## 2H-AlN, substitutional tantalum on the aluminum site, charge -1, spin 3/2, about Cs symmetry, nucleus: Al with 4 N at 1.85 to 1.92 Å, 2.93 Å from the atom with the most spin, mean of 2 alike
DD-PBE0 on HSE06 geometries results
remark: sensitive to the k-mesh; the isotropic part lacks core polarization
isotropic ²⁷Al hyperfine coupling a: 7.53 MHz
axial ²⁷Al hyperfine coupling b (A∥ = a + 2b): -0.35 MHz